DFT results

Task: estimate the DFT-HSE06 result for Gd on As's site in monoclinic As2Se3 (space group P21/c) (on the 4e site with 3 Se neighbours at a mean 2.42 Å) (remark: this charge state isn't settled).
Answer: nearest-neighbour Gd–Se distance, charge state +2 2.82 angstrom, off-center distance of the Gd dopant, charge state +2 1.23 angstrom, nearest-neighbour Gd–Se distance, charge state 0 2.78 angstrom, off-center distance of the Gd dopant, charge state 0 0.77 angstrom, nearest-neighbour Gd–Se distance, charge state -2 2.83 angstrom and off-center distance of the Gd dopant, charge state -2 0.76 angstrom